DFT results

B3LYP-D4/C-PCM gives the second intermediate in the aqueous cleavage of the Sc-O bond of Sc(OH)2(H2O)-OSi(OH)3 (a cluster model of a silicate of Sc) by H2O2 (keeping its O-O bond) (3 further explicit waters, etchant at 1 mol/L, a path on which the metal first binds the new group; at this point: with the bond whole and a new group other than water on the metal) a Sc-O distance (bond to the leaving group) of 2.055 Å.